compound & symmetry & case & theory & result \\
\hline
full-Heusler Co$_2$MnSn & - & point defect Ag$_{Mn}$, 25% Ag doping & r²SCAN-L & near-Fermi-level density of states (DOS, window half-width ≈ 0.4 eV) 0.598 states/eV per atom; spin polarization near the Fermi level -2.55 %; cell spin magnetic moment 16.92 μB; maximum atom-resolved spin moment 3.292 μB \\
Sc4GeTe3 & Cmmm & Br substituting for Te (site 2 of 2), 1 in 12 & DFT (PBEsol) & near-Fermi-level density of states (DOS, window half-width ≈ 0.4 eV) 0.506 states/eV per atom \\